Compound, System, Theory, Remark, "Reaction energy to the adsorbed products, relative to the separated reactants [eV]", Energy of the separated products relative to the separated reactants [eV], Energy of desorption of the volatile product [eV]
"aminated monoclinic HfO2(001), with 3.8 bridging NH2 and 3.8 bridging OH per nm²", "reaction N-H* + MoCl5 → N-MoCl4* + HCl, 1.06 nm² cell", rev-vdW-DF2//r2SCAN+rVV10, not checked against measurements; other bonds change too; the slab has a lower form, -1.95, -1.44, 0.51